Ag2GeS3 (space group Cmc21, orthorhombic) by DFT (r2SCAN) => ΔE for the lowest-energy site swap of two unlike atoms 2.39 eV
BaYCuPo3 (space group Cmcm, orthorhombic) by r2SCAN+rVV10 => ΔE for the lowest-energy site swap of two unlike atoms 1.80 eV